DFT results

[LAK on r²SCAN geometries] amorphous InGaZnO4, O atom (bonded to 3 In and 1 Ga; 3.26 Å from the defect) at interstitial H (charge -1; as H on metal; nearest metals In at 1.8 Å, In at 2.0 Å, Ga at 3.0 Å, Ga at 3.0 Å and In at 3.1 Å) (remark: such values missed their lab check; a learned potential made the glass; usually not the lowest form at this charge; includes a lasting rearrangement of the glass): quadrupole coupling C_Q of ¹⁷O = 2.45 MHz